## monoclinic At5 Ba5 Bi1 [C2/m]
r2SCAN+rVV10 results
theoretical band gap with SOC: 0.00 eV

## orthorhombic Mn1 Rh5 Zn6 [Immm]
r2SCAN results
E<sub>f</sub>: -0.5 eV atom⁻¹

## BaInF5 [Immm]
r2SCAN results
per-atom electron population of the occupied F(2p) states: 5.7
fluorine 2p band centre (filled states only, valence band top at zero): -1.08 eV

## triclinic PtC<sub>8</sub>H<sub>12</sub>S<sub>4</sub> [P-1]
r2SCAN+rVV10 results
Bader volume averaged over Pt sites: 22.5 Å^3
Bader volume averaged over C sites: 10.0 Å^3
Bader volume averaged over H sites: 6.3 Å^3
Bader volume averaged over S sites: 25.1 Å^3

## Ca3Pt3Zn [Cmcm]
r2SCAN results
N(E<sub>F</sub>): 0.34 per eV per atom

## monoclinic Hf2 Ni1 Si1 [P2<sub>1</sub>/m]
r2SCAN results
real dielectric function ε<sub>1</sub>(633 nm): -3.2
dielectric loss factor ε″ at 633 nm wavelength: 14

## monoclinic La1 P4 Pa1 Sr2 [P2/m]
r2SCAN + spin-orbit coupling results
spin-splitting energy ΔE (VB): 0.00 meV
k-linear spin-splitting coefficient of the valence band: 0.00 eV Å
magnitude of the conduction-band spin splitting: 0.00 meV
conduction band spin splitting parameter α<sub>c</sub>: 0.00 eV Å

## monoclinic As4 Zr7 [C2/m]
r2SCAN results
Bader volume averaged over Zr sites: 17.3 Å^3
Bader volume averaged over As sites: 24.8 Å^3